Q: What does r²SCAN give for VMn3Pd12 (space group P4/mmm)?
A: The volume is 14.8 Å³/atom.

Task: estimate the r²SCAN result for In$_{2}$Pt$_{9}$Co (space group P4/mmm, tetragonal).
Answer: shear modulus 70.1 GPa, Young's modulus 191 GPa, Poisson ratio 0.36, density 18.1 g/cm³, hydrostatic bulk modulus 226 GPa and universal anisotropy index 0.36

Q: What does r²SCAN give for Ir$_{12}$HfSc$_{3}$ (space group P4/mmm, tetragonal)?
A: The interband ε2 (0.5 eV) is 54, the interband ε2 (0.75 eV) is 49, the interband ε2 (1 eV) is 65, the interband ε2 (1.25 eV) is 55, the interband ε2 (1.5 eV) is 29 and the interband ε2 (2 eV) is 27.

Task: estimate the r²SCAN result for Au$_{7}$Sb$_{3}$ (space group Immm, orthorhombic).
Answer: elastic constant (C11) 127 GPa, elastic constant (C12) 56.9 GPa, elastic constant (C13) 116 GPa, elastic constant (C22) 197 GPa, elastic constant (C23) 59.1 GPa and elastic constant (C33) 124 GPa

Q: What does r²SCAN give for AlAg$_{5}$Mg$_{2}$ (space group Pbam, orthorhombic)?
A: The interband ε2 (0.5 eV) is 57, the interband ε2 (0.75 eV) is 30, the interband ε2 (1 eV) is 15, the interband ε2 (1.25 eV) is 12, the interband ε2 (1.5 eV) is 16 and the interband ε2 (2 eV) is 16.

Q: What does r²SCAN give for Ga$_{2}$Au$_{2}$ZrHf (space group P$\bar{6}$m2, hexagonal)?
A: The states at the Fermi level is 0.29 per eV per atom.

Task: estimate the r2SCAN+U shifted to the HSE06 gap result for Co$_{2}$Li$_{11}$O$_{8}$ (space group Pmm2, orthorhombic).
Answer: calculated onset above band gap 0.04 eV, onset of direct absorption at 10 per μm 4.17 eV, direct absorption at 589 nm 0.00 per μm and efficiency of an ideal solar cell 0.5 μm thick by direct absorption 5.2 %

Task: estimate the r²SCAN result for ZnPd$_{6}$Y (space group P4/mmm, tetragonal).
Answer: absorption of a small sphere in water (400 to 700 nm) 13 μm²/μm³ and absorption of a small sphere in water (700 to 1350 nm) 6.4 μm²/μm³